Simulation summary

Crystal  Symmetry  System  Theory  Remark  Result
wurtzite cadmium selenide  -  Pd_Cd, 1 of 18 replaced  r²SCAN  -  a-axis lattice constant 4.335 Å; lattice parameter c 7.028 Å; doped-site bond distance d_avg, averaged over the 4 nearest neighbours 2.534 Å; volume change per atom -0.947 %
Ti4RhAg  P4/mmm  (110) surface, 6.4 Å film  r²SCAN  -  density of electronic states g(E) within roughly 0.2 eV on either side of the Fermi level 1.469 states/eV per atom
monoclinic K2TeBr4I2(001) surface  C2/m  12.9 Å thick film  MACE-MPA-0 (machine-learned potential)  -  E_surf 0.0 J/m^2
rhombohedral MgVF6  R-3  neutral v_Mg, calculated in a cell of 32 atoms  r²SCAN  -  mean outward NN displacement Δr around the defect 0.135 Å; maximum atomic displacement in the host lattice 0.139 Å
hexagonal Hf6ZrTi2(11-20) surface  P6/mmm  9.7 Å thick film  HSEsol  -  density of electronic states g(E) within roughly 0.2 eV on either side of the Fermi level 0.929 states/eV per atom
YIr4Ga6  I-42m  (001) surface, 4.6 Å film  PBEsol  -  work function 4.8 eV
trigonal RbPbTlBr6(11-20) surface  P312  7.5 Å thick film  mBEEF  doubtful: it includes the strain energy of another functional's geometry  E_surf 0.1 J/m^2
V2Ga  -  (110)-cut slab, thickness t ≈ 11 Å  LDA  doubtful  work function 4.9 eV
tetragonal NaMg2AlS4(100) surface  I-42m  12.0 Å thick film  HISS  -  IP 7.1 eV
tetragonal Zr2Ti4TaMoGe4  I4mm  -  r²SCAN  -  bulk modulus B 154 GPa
HfTi6SiC4  P-6m2  Ag substituting for Ti (site 2 of 3), 1 in 24  HSE06  -  energy of substitution 3.4 eV
trigonal Ba2Mg6Ge3  P31m  -  r2SCAN-L  -  density of electronic states g(E) within roughly 0.4 eV on either side of the Fermi level 0.370 states/eV per atom
TiTaRu6  P4/mmm  neutral Ta-on-Ru antisite (next to 8 Ru and 4 Ti), 32-atom cell, from the pure elements  PET-OMat-S (machine-learned potential)  -  formation enthalpy -0.9 eV
trigonal ScAgS2  P3m1  -  HSE06  -  bulk modulus B 71 GPa
hexagonal AlB2P3  P63mc  Ga_B (site 2 of 2), 1 of 16 replaced  r²SCAN  -  energy of substitution 0.2 eV
monoclinic Sr4AlIn3  Pm  -  PET-OMat-S (machine-learned potential)  -  bulk modulus B 20 GPa
rhombohedral Al8C3N4  R-3m  B_C (6-fold site), 1 of 9 replaced  HISS  -  density of electronic states g(E) within roughly 0.4 eV on either side of the Fermi level 0.057 states/eV per atom
tetragonal ThZn4(100) surface  I4/mmm  4.2 Å thick film  PBEsol  -  E_surf 1.4 J/m^2
cubic PtCu3Al4  Im-3m  -  PBEsol  -  density of electronic states g(E) within roughly 0.4 eV on either side of the Fermi level 0.227 states/eV per atom
Cu2ZnSiS3Te  Cm  -  PET-OMAD-S+D3(BJ) (machine-learned potential)  without LO-TO splitting  top zone-centre optical mode 495 cm^-1
triclinic Ti2Nb2C3  P-1  neutral Ti_Nb, calculated in a cell of 28 atoms  SOGGA11  -  density of electronic states g(E) within roughly 0.4 eV on either side of the Fermi level 0.407 states/eV per atom
B19 MoPt(110) surface  -  4.6 Å thick film  HSEsol  doubtful: it includes the strain energy of another functional's geometry  E_surf 3.0 J/m^2
tetragonal TaNi3Al2  P4/mmm  -  TM  doubtful: the average over energy may be far from the value at the Fermi level itself, and can even change the other way  density of electronic states g(E) within roughly 0.4 eV on either side of the Fermi level 0.667 states/eV per atom
Mn3CoSi4  R3  Ir substituting for Co, 1 in 4  r²SCAN  -  density of electronic states g(E) within roughly 0.4 eV on either side of the Fermi level 0.460 states/eV per atom; spin polarization near the Fermi level -47.41 %; net μ_spin per cell 24.87 μ_B; max. atomic spin moment ms 2.447 μ_B